First-principles data

When the gas-phase formation of WO(SiCl<sub>3</sub>)F<sub>3</sub> and SiCl<sub>3</sub>F from WOF<sub>4</sub> and Si<sub>2</sub>Cl<sub>6</sub> by silylation is calculated with transition-state theory with Eckart tunneling on ωB97M-V//ωB97X-D3(BJ) (remark: not checked against measurements), the log10 of the bimolecular rate constant in cm³/(molecule·s) at 100 °C (high-pressure limit) is -38.5, the log10 of the bimolecular rate constant in cm³/(molecule·s) at 200 °C (high-pressure limit) is -33.7, the log10 of the bimolecular rate constant in cm³/(molecule·s) at 300 °C (high-pressure limit) is -30.5 and the log10 of the bimolecular rate constant in cm³/(molecule·s) at 400 °C (high-pressure limit) is -28.2.

We ran transition-state theory with Eckart tunneling on PBE0-D3(BJ)//ωB97X-D3(BJ) on the exchange reaction Pt(CH<sub>2</sub>CHCH<sub>2</sub>)<sub>2</sub>(g) + Si<sub>2</sub>H<sub>6</sub>(g) → PtH(CH<sub>2</sub>CHCH<sub>2</sub>)(g) + CH<sub>2</sub>CHCH<sub>2</sub>SiH<sub>2</sub>SiH<sub>3</sub>(g) (remark: not checked against measurements; a lower saddle may exist) and found that its log10 of the bimolecular rate constant in cm³/(molecule·s) at 100 °C (high-pressure limit) is -22.1, its log10 of the bimolecular rate constant in cm³/(molecule·s) at 200 °C (high-pressure limit) is -19.8, its log10 of the bimolecular rate constant in cm³/(molecule·s) at 300 °C (high-pressure limit) is -18.7 and its log10 of the bimolecular rate constant in cm³/(molecule·s) at 400 °C (high-pressure limit) is -18.0.

When the gas-phase reaction of RhH(PF<sub>3</sub>)<sub>3</sub> with Si<sub>2</sub>H<sub>6</sub> giving the oxidative-addition product RhH(SiH<sub>3</sub>)<sub>2</sub>(PF<sub>3</sub>)<sub>3</sub> is calculated with transition-state theory with Eckart tunneling on ωB97M-V//ωB97X-D3(BJ) (remark: this method missed its lab check on rates; overstated, as the saddle lies below the reactants; may be far slower at low pressure), the log10 of the bimolecular rate constant in cm³/(molecule·s) at 100 °C (high-pressure limit) is -15.2, the log10 of the bimolecular rate constant in cm³/(molecule·s) at 200 °C (high-pressure limit) is -15.2, the log10 of the bimolecular rate constant in cm³/(molecule·s) at 300 °C (high-pressure limit) is -15.2 and the log10 of the bimolecular rate constant in cm³/(molecule·s) at 400 °C (high-pressure limit) is -15.1.

When the insertion reaction AlCl3 + GeH2 → Al(GeH2Cl)Cl2 in the gas phase is calculated with transition-state theory with Eckart tunneling on ωB97M-V//ωB97X-D3(BJ) (remark: this method missed its lab check on rates; in ωB97M-V at 300 °C it's limited by collisions, so only an upper bound; overstated, as the saddle lies below the reactants; may be far slower at low pressure), the log10 of the bimolecular rate constant in cm³/(molecule·s) at 100 °C (high-pressure limit) is -9.5, the log10 of the bimolecular rate constant in cm³/(molecule·s) at 200 °C (high-pressure limit) is -9.4, the log10 of the bimolecular rate constant in cm³/(molecule·s) at 300 °C (high-pressure limit) is -9.4 and the log10 of the bimolecular rate constant in cm³/(molecule·s) at 400 °C (high-pressure limit) is -9.4.

We ran transition-state theory with Eckart tunneling on ωB97M-V//ωB97X-D3(BJ) on the gas-phase abstraction Ir(cod)Cp + OH → Ir(cyclo[CH2CH2CHCHCH2CHCHCH])Cp + H2O (cod: 1,5-cyclooctadiene) (remark: not checked against measurements; overstated, as the saddle lies below the reactants) and found that its log10 of the bimolecular rate constant in cm³/(molecule·s) at 100 °C (high-pressure limit) is -11.2, its log10 of the bimolecular rate constant in cm³/(molecule·s) at 200 °C (high-pressure limit) is -11.6, its log10 of the bimolecular rate constant in cm³/(molecule·s) at 300 °C (high-pressure limit) is -11.9 and its log10 of the bimolecular rate constant in cm³/(molecule·s) at 400 °C (high-pressure limit) is -12.1.

We ran transition-state theory with Eckart tunneling on ωB97M-V//ωB97X-D3(BJ) on the gas-phase silylation Co(tmeda)Cl2 + SiHCl3 → Co(SiCl3)(tmeda)Cl + HCl (tmeda: tetramethylethylenediamine) (remark: not checked against measurements) and found that its log10 of the bimolecular rate constant in cm³/(molecule·s) at 100 °C (high-pressure limit) is -37.0, its log10 of the bimolecular rate constant in cm³/(molecule·s) at 200 °C (high-pressure limit) is -32.4, its log10 of the bimolecular rate constant in cm³/(molecule·s) at 300 °C (high-pressure limit) is -29.4 and its log10 of the bimolecular rate constant in cm³/(molecule·s) at 400 °C (high-pressure limit) is -27.3.

We ran transition-state theory with Eckart tunneling on ωB97M-V//ωB97X-D3(BJ) on the reaction of Ru(OH)<sub>2</sub>F<sub>3</sub> with H<sub>2</sub>O to form Ru(OH)<sub>3</sub>F<sub>2</sub> and HF in the gas phase (remark: this method missed its lab check on rates) and found that its log10 of the bimolecular rate constant in cm³/(molecule·s) at 100 °C (high-pressure limit) is -14.7, its log10 of the bimolecular rate constant in cm³/(molecule·s) at 200 °C (high-pressure limit) is -14.5, its log10 of the bimolecular rate constant in cm³/(molecule·s) at 300 °C (high-pressure limit) is -14.3 and its log10 of the bimolecular rate constant in cm³/(molecule·s) at 400 °C (high-pressure limit) is -14.2.

We ran transition-state theory with Eckart tunneling on ωB97M-V//ωB97X-D3(BJ) on the reaction of BBrI<sub>2</sub> with HI to form BI<sub>3</sub> and HBr in the gas phase (remark: this method missed its lab check on rates) and found that its log10 of the bimolecular rate constant in cm³/(molecule·s) at 100 °C (high-pressure limit) is -27.0, its log10 of the bimolecular rate constant in cm³/(molecule·s) at 200 °C (high-pressure limit) is -24.2, its log10 of the bimolecular rate constant in cm³/(molecule·s) at 300 °C (high-pressure limit) is -22.3 and its log10 of the bimolecular rate constant in cm³/(molecule·s) at 400 °C (high-pressure limit) is -21.0.

When the gas-phase abstraction Ir(EtCp)(CO)2 + O → Ir(cyclo[C(CHCH3)CHCHCHCH])(CO)2 + OH is calculated with transition-state theory with Eckart tunneling on ωB97M-V//ωB97X-D3(BJ) (remark: not checked against measurements; overstated, as the saddle lies below the reactants), the log10 of the bimolecular rate constant in cm³/(molecule·s) at 100 °C (high-pressure limit) is -9.5, the log10 of the bimolecular rate constant in cm³/(molecule·s) at 200 °C (high-pressure limit) is -9.9, the log10 of the bimolecular rate constant in cm³/(molecule·s) at 300 °C (high-pressure limit) is -10.2 and the log10 of the bimolecular rate constant in cm³/(molecule·s) at 400 °C (high-pressure limit) is -10.5.

We ran transition-state theory with Eckart tunneling on PBE0-D3(BJ)//ωB97X-D3(BJ) on the gas-phase protolysis MnCp2 + HI → MnCpI + CpH (remark: the same calculation in ωB97M-V missed its lab check on rates; a ground state's spin is unsure) and found that its log10 of the bimolecular rate constant in cm³/(molecule·s) at 100 °C (high-pressure limit) is -14.0, its log10 of the bimolecular rate constant in cm³/(molecule·s) at 200 °C (high-pressure limit) is -13.8, its log10 of the bimolecular rate constant in cm³/(molecule·s) at 300 °C (high-pressure limit) is -13.6 and its log10 of the bimolecular rate constant in cm³/(molecule·s) at 400 °C (high-pressure limit) is -13.5.

When the gas-phase reaction between SiH<sub>3</sub>N(CH<sub>3</sub>)<sub>2</sub> and NH<sub>2</sub> yielding SiH<sub>3</sub>N(CH<sub>2</sub>)(CH<sub>3</sub>) and NH<sub>3</sub> by abstraction is calculated with transition-state theory with Eckart tunneling on r2SCAN-D4//ωB97X-D3(BJ), the log10 of the bimolecular rate constant in cm³/(molecule·s) at 100 °C (high-pressure limit) is -11.8, the log10 of the bimolecular rate constant in cm³/(molecule·s) at 200 °C (high-pressure limit) is -12.0, the log10 of the bimolecular rate constant in cm³/(molecule·s) at 300 °C (high-pressure limit) is -12.1 and the log10 of the bimolecular rate constant in cm³/(molecule·s) at 400 °C (high-pressure limit) is -12.2.

When the gas-phase reaction Hf(CH3O)3Cp + SiH3NHSiH3 → Hf(N(SiH3)2)(CH3O)2Cp + CH3OH (second reactant: a molecular model of an imide bridge; surface modeled: silicon nitride) is calculated with transition-state theory with Eckart tunneling on ωB97M-V//ωB97X-D3(BJ) (remark: not checked against measurements), the log10 of the bimolecular rate constant in cm³/(molecule·s) at 100 °C (high-pressure limit) is -20.3, the log10 of the bimolecular rate constant in cm³/(molecule·s) at 200 °C (high-pressure limit) is -19.4, the log10 of the bimolecular rate constant in cm³/(molecule·s) at 300 °C (high-pressure limit) is -18.8 and the log10 of the bimolecular rate constant in cm³/(molecule·s) at 400 °C (high-pressure limit) is -18.3.

When the gas-phase reaction between BCl<sub>3</sub> and GeH<sub>3</sub> yielding BCl<sub>2</sub> and GeH<sub>3</sub>Cl by abstraction is calculated with transition-state theory with Eckart tunneling on CCSD(T)//ωB97X-D3(BJ) (remark: this method's rates of abstraction were about tenfold off measurements; its basis overbinds saddles with such heavy atoms, so the barrier is probably too low), the log10 of the bimolecular rate constant in cm³/(molecule·s) at 100 °C (high-pressure limit) is -26.8, the log10 of the bimolecular rate constant in cm³/(molecule·s) at 200 °C (high-pressure limit) is -23.9, the log10 of the bimolecular rate constant in cm³/(molecule·s) at 300 °C (high-pressure limit) is -22.0 and the log10 of the bimolecular rate constant in cm³/(molecule·s) at 400 °C (high-pressure limit) is -20.6.

When the gas-phase protolysis Ti(CH3)2Cp2 + CH3OH → Ti(CH3O)(CH3)2Cp + CpH is calculated with transition-state theory with Eckart tunneling on ωB97M-V//ωB97X-D3(BJ) (remark: this method missed its lab check on rates; part of the path wasn't followed, so the barrier may be higher), the log10 of the bimolecular rate constant in cm³/(molecule·s) at 100 °C (high-pressure limit) is -25.6, the log10 of the bimolecular rate constant in cm³/(molecule·s) at 200 °C (high-pressure limit) is -23.3, the log10 of the bimolecular rate constant in cm³/(molecule·s) at 300 °C (high-pressure limit) is -21.7 and the log10 of the bimolecular rate constant in cm³/(molecule·s) at 400 °C (high-pressure limit) is -20.5.

We ran transition-state theory with Eckart tunneling on CCSD(T)//ωB97X-D3(BJ) on the reaction of TaH<sub>2</sub>Cl<sub>3</sub> with H<sub>2</sub> to form TaH<sub>3</sub>Cl<sub>2</sub> and HCl in the gas phase (remark: the same calculation in ωB97M-V missed its lab check on rates; its basis overbinds saddles with such heavy atoms, so the barrier is probably too low) and found that its log10 of the bimolecular rate constant in cm³/(molecule·s) at 100 °C (high-pressure limit) is -29.5, its log10 of the bimolecular rate constant in cm³/(molecule·s) at 200 °C (high-pressure limit) is -25.7, its log10 of the bimolecular rate constant in cm³/(molecule·s) at 300 °C (high-pressure limit) is -23.1 and its log10 of the bimolecular rate constant in cm³/(molecule·s) at 400 °C (high-pressure limit) is -21.3.

We ran transition-state theory with Eckart tunneling on ωB97M-V//ωB97X-D3(BJ) on the exchange reaction W(CH<sub>3</sub>)<sub>6</sub>(g) + SiH<sub>2</sub>Cl<sub>2</sub>(g) → W(CH<sub>3</sub>)<sub>5</sub>Cl(g) + SiH<sub>2</sub>ClCH<sub>3</sub>(g) (remark: not checked against measurements) and found that its log10 of the bimolecular rate constant in cm³/(molecule·s) at 100 °C (high-pressure limit) is -35.4, its log10 of the bimolecular rate constant in cm³/(molecule·s) at 200 °C (high-pressure limit) is -31.4, its log10 of the bimolecular rate constant in cm³/(molecule·s) at 300 °C (high-pressure limit) is -28.7 and its log10 of the bimolecular rate constant in cm³/(molecule·s) at 400 °C (high-pressure limit) is -26.8.

When the gas-phase protolysis Ni(CH2CHCH2)Cp + CH3C(O)OH → Ni(CH2CHCH2)(CH3C(O)O) + CpH is calculated with transition-state theory with Eckart tunneling on ωB97M-V//ωB97X-D3(BJ) (remark: this method missed its lab check on rates; part of the path wasn't followed, so the barrier may be higher), the log10 of the bimolecular rate constant in cm³/(molecule·s) at 100 °C (high-pressure limit) is -23.7, the log10 of the bimolecular rate constant in cm³/(molecule·s) at 200 °C (high-pressure limit) is -22.0, the log10 of the bimolecular rate constant in cm³/(molecule·s) at 300 °C (high-pressure limit) is -20.8 and the log10 of the bimolecular rate constant in cm³/(molecule·s) at 400 °C (high-pressure limit) is -19.9.

When the gas-phase protolysis Ti(OH)F3 + H2O → Ti(OH)2F2 + HF is calculated with transition-state theory with Eckart tunneling on ωB97M-V//ωB97X-D3(BJ) (remark: this method missed its lab check on rates), the log10 of the bimolecular rate constant in cm³/(molecule·s) at 100 °C (high-pressure limit) is -19.3, the log10 of the bimolecular rate constant in cm³/(molecule·s) at 200 °C (high-pressure limit) is -18.1, the log10 of the bimolecular rate constant in cm³/(molecule·s) at 300 °C (high-pressure limit) is -17.4 and the log10 of the bimolecular rate constant in cm³/(molecule·s) at 400 °C (high-pressure limit) is -16.8.

We ran transition-state theory with Eckart tunneling on ωB97M-V//ωB97X-D3(BJ) on the gas-phase protolysis Rh(MeCp)(chd) + N2H4 → Rh(NH2NH)(chd) + MeCpH (MeCpH: 1-methylcyclopentadiene, chd: 1,3-cyclohexadiene) (remark: this method missed its lab check on rates) and found that its log10 of the bimolecular rate constant in cm³/(molecule·s) at 100 °C (high-pressure limit) is -36.5, its log10 of the bimolecular rate constant in cm³/(molecule·s) at 200 °C (high-pressure limit) is -31.9, its log10 of the bimolecular rate constant in cm³/(molecule·s) at 300 °C (high-pressure limit) is -28.9 and its log10 of the bimolecular rate constant in cm³/(molecule·s) at 400 °C (high-pressure limit) is -26.7.

We ran transition-state theory with Eckart tunneling on PBE0-D3(BJ)//ωB97X-D3(BJ) on the exchange reaction TaH<sub>3</sub>F<sub>2</sub>(g) + SiH<sub>4</sub>(g) → TaH<sub>4</sub>F(g) + SiH<sub>3</sub>F(g) (remark: not checked against measurements) and found that its log10 of the bimolecular rate constant in cm³/(molecule·s) at 100 °C (high-pressure limit) is -26.8, its log10 of the bimolecular rate constant in cm³/(molecule·s) at 200 °C (high-pressure limit) is -24.0, its log10 of the bimolecular rate constant in cm³/(molecule·s) at 300 °C (high-pressure limit) is -22.2 and its log10 of the bimolecular rate constant in cm³/(molecule·s) at 400 °C (high-pressure limit) is -20.9.

When the exchange reaction GaHF<sub>2</sub>(g) + SiH<sub>4</sub>(g) → GaH<sub>2</sub>F(g) + SiH<sub>3</sub>F(g) is calculated with transition-state theory with Eckart tunneling on PW6B95-D3(BJ)//ωB97X-D3(BJ) (remark: not checked against measurements), the log10 of the bimolecular rate constant in cm³/(molecule·s) at 100 °C (high-pressure limit) is -16.0, the log10 of the bimolecular rate constant in cm³/(molecule·s) at 200 °C (high-pressure limit) is -15.3, the log10 of the bimolecular rate constant in cm³/(molecule·s) at 300 °C (high-pressure limit) is -14.9 and the log10 of the bimolecular rate constant in cm³/(molecule·s) at 400 °C (high-pressure limit) is -14.5.

We ran transition-state theory with Eckart tunneling on PW6B95-D3(BJ)//ωB97X-D3(BJ) on the gas-phase oxidative addition Mo(EtCp)2 + CH3CH2I → Mo(C2H5)(EtCp)2I (remark: the same calculation in ωB97M-V missed its lab check on rates; needs a change of spin, so may be far slower; may be far slower at low pressure; a path in another spin may be far faster; backside and radical paths weren't searched) and found that its log10 of the high-pressure-limit rate constant (cm³ molecule⁻¹ s⁻¹) for the singlet pathway at 100 °C is -22.7, its log10 of the high-pressure-limit rate constant (cm³ molecule⁻¹ s⁻¹) for the singlet pathway at 200 °C is -21.5, its log10 of the high-pressure-limit rate constant (cm³ molecule⁻¹ s⁻¹) for the singlet pathway at 300 °C is -20.7 and its log10 of the high-pressure-limit rate constant (cm³ molecule⁻¹ s⁻¹) for the singlet pathway at 400 °C is -20.1.

When the gas-phase ligand exchange Mo((CH3)3CN)2(N(CH3)2)2 + SiH2Cl2 → Mo((CH3)3CN)2(N(CH3)2)Cl + SiH2ClN(CH3)2 is calculated with transition-state theory with Eckart tunneling on PW6B95-D3(BJ)//ωB97X-D3(BJ) (remark: not checked against measurements; overstated, as the saddle lies below the reactants), the log10 of the bimolecular rate constant in cm³/(molecule·s) at 100 °C (high-pressure limit) is -16.8, the log10 of the bimolecular rate constant in cm³/(molecule·s) at 200 °C (high-pressure limit) is -17.0, the log10 of the bimolecular rate constant in cm³/(molecule·s) at 300 °C (high-pressure limit) is -17.0 and the log10 of the bimolecular rate constant in cm³/(molecule·s) at 400 °C (high-pressure limit) is -17.0.

We ran transition-state theory with Eckart tunneling on PBE0-D3(BJ)//ωB97X-D3(BJ) on the gas-phase protolysis Mo((CH3)3CN)2(N(CH3)2)2 + N2H4 → Mo((CH3)3CN)2(N(CH3)2)(NH2NH) + HN(CH3)2 (remark: the same calculation in ωB97M-V missed its lab check on rates) and found that its log10 of the bimolecular rate constant in cm³/(molecule·s) at 100 °C (high-pressure limit) is -21.2, its log10 of the bimolecular rate constant in cm³/(molecule·s) at 200 °C (high-pressure limit) is -20.1, its log10 of the bimolecular rate constant in cm³/(molecule·s) at 300 °C (high-pressure limit) is -19.3 and its log10 of the bimolecular rate constant in cm³/(molecule·s) at 400 °C (high-pressure limit) is -18.7.

When the reaction of Ta(CH<sub>3</sub>)<sub>3</sub>Cl<sub>2</sub> with CH<sub>3</sub>SH to form Ta(CH<sub>3</sub>S)(CH<sub>3</sub>)<sub>3</sub>Cl and HCl in the gas phase is calculated with transition-state theory with Eckart tunneling on r2SCAN-D4//ωB97X-D3(BJ) (remark: the same calculation in ωB97M-V missed its lab check on rates), the log10 of the bimolecular rate constant in cm³/(molecule·s) at 100 °C (high-pressure limit) is -24.4, the log10 of the bimolecular rate constant in cm³/(molecule·s) at 200 °C (high-pressure limit) is -22.2, the log10 of the bimolecular rate constant in cm³/(molecule·s) at 300 °C (high-pressure limit) is -20.8 and the log10 of the bimolecular rate constant in cm³/(molecule·s) at 400 °C (high-pressure limit) is -19.7.

We ran transition-state theory with Eckart tunneling on PW6B95-D3(BJ)//ωB97X-D3(BJ) on the insertion SiH(CH<sub>3</sub>)<sub>3</sub>(g) + SiF<sub>2</sub>(g) → CH<sub>3</sub>Si(CH<sub>3</sub>)<sub>2</sub>SiHF<sub>2</sub>(g) (remark: the same calculation in ωB97M-V missed its lab check on rates; may be far slower at low pressure) and found that its log10 of the bimolecular rate constant in cm³/(molecule·s) at 100 °C (high-pressure limit) is -26.2, its log10 of the bimolecular rate constant in cm³/(molecule·s) at 200 °C (high-pressure limit) is -23.6, its log10 of the bimolecular rate constant in cm³/(molecule·s) at 300 °C (high-pressure limit) is -21.9 and its log10 of the bimolecular rate constant in cm³/(molecule·s) at 400 °C (high-pressure limit) is -20.7.

We ran transition-state theory with Eckart tunneling on PW6B95-D3(BJ)//ωB97X-D3(BJ) on the gas-phase abstraction Mo((CH3)3CN)2Cl2 + CH3 → Mo(CH3C(CH2)(CH3)N)((CH3)3CN)Cl2 + CH4 (remark: not checked against measurements) and found that its log10 of the bimolecular rate constant in cm³/(molecule·s) at 100 °C (high-pressure limit) is -18.2, its log10 of the bimolecular rate constant in cm³/(molecule·s) at 200 °C (high-pressure limit) is -17.3, its log10 of the bimolecular rate constant in cm³/(molecule·s) at 300 °C (high-pressure limit) is -16.6 and its log10 of the bimolecular rate constant in cm³/(molecule·s) at 400 °C (high-pressure limit) is -16.0.

We ran transition-state theory with Eckart tunneling on PBE0-D3(BJ)//ωB97X-D3(BJ) on the gas-phase oxidative addition NbCp(CO)3 + H2O → NbHCp(OH)(CO)3 (remark: the same calculation in ωB97M-V missed its lab check on rates; may be far slower at low pressure) and found that its log10 of the bimolecular rate constant in cm³/(molecule·s) at 100 °C (high-pressure limit) is -17.4, its log10 of the bimolecular rate constant in cm³/(molecule·s) at 200 °C (high-pressure limit) is -16.6, its log10 of the bimolecular rate constant in cm³/(molecule·s) at 300 °C (high-pressure limit) is -16.0 and its log10 of the bimolecular rate constant in cm³/(molecule·s) at 400 °C (high-pressure limit) is -15.6.

We ran transition-state theory with Eckart tunneling on ωB97M-V//ωB97X-D3(BJ) (ωB97X-V for some structures) on the gas-phase ligand exchange Ru(acac)2(CO)2 + AlCl3 → Ru(acac)Cl(CO)2 + Al(acac)Cl2 (acac: acetylacetonate) (remark: not checked against measurements; in ωB97M-V at 300 °C it's limited by collisions, so only an upper bound; overstated, as the saddle lies below the reactants) and found that its log10 of the bimolecular rate constant in cm³/(molecule·s) at 100 °C (high-pressure limit) is -9.6, its log10 of the bimolecular rate constant in cm³/(molecule·s) at 200 °C (high-pressure limit) is -9.6, its log10 of the bimolecular rate constant in cm³/(molecule·s) at 300 °C (high-pressure limit) is -9.6 and its log10 of the bimolecular rate constant in cm³/(molecule·s) at 400 °C (high-pressure limit) is -9.5.

When the exchange reaction SiBr<sub>4</sub>(g) + TiCl<sub>4</sub>(g) → SiBr<sub>3</sub>Cl(g) + TiBrCl<sub>3</sub>(g) is calculated with transition-state theory with Eckart tunneling on r2SCAN-D4//ωB97X-D3(BJ) (remark: not checked against measurements), the log10 of the bimolecular rate constant in cm³/(molecule·s) at 100 °C (high-pressure limit) is -31.8, the log10 of the bimolecular rate constant in cm³/(molecule·s) at 200 °C (high-pressure limit) is -28.2, the log10 of the bimolecular rate constant in cm³/(molecule·s) at 300 °C (high-pressure limit) is -25.8 and the log10 of the bimolecular rate constant in cm³/(molecule·s) at 400 °C (high-pressure limit) is -24.1.

We ran transition-state theory with Eckart tunneling on PBE0-D3(BJ)//ωB97X-D3(BJ) on the exchange reaction GeH<sub>4</sub>(g) + AlI<sub>3</sub>(g) → GeH<sub>3</sub>I(g) + AlHI<sub>2</sub>(g) (remark: not checked against measurements) and found that its log10 of the bimolecular rate constant in cm³/(molecule·s) at 100 °C (high-pressure limit) is -23.5, its log10 of the bimolecular rate constant in cm³/(molecule·s) at 200 °C (high-pressure limit) is -21.3, its log10 of the bimolecular rate constant in cm³/(molecule·s) at 300 °C (high-pressure limit) is -19.9 and its log10 of the bimolecular rate constant in cm³/(molecule·s) at 400 °C (high-pressure limit) is -18.8.

We ran transition-state theory with Eckart tunneling on ωB97M-V//ωB97X-D3(BJ) on the gas-phase ligand exchange Mo((CH3)3CN)2(N(CH3)2)2 + SiH(CH3)3 → MoH((CH3)3CN)2(N(CH3)2) + Si(CH3)3(N(CH3)2) (remark: not checked against measurements) and found that its log10 of the bimolecular rate constant in cm³/(molecule·s) at 100 °C (high-pressure limit) is -27.0, its log10 of the bimolecular rate constant in cm³/(molecule·s) at 200 °C (high-pressure limit) is -25.0, its log10 of the bimolecular rate constant in cm³/(molecule·s) at 300 °C (high-pressure limit) is -23.6 and its log10 of the bimolecular rate constant in cm³/(molecule·s) at 400 °C (high-pressure limit) is -22.6.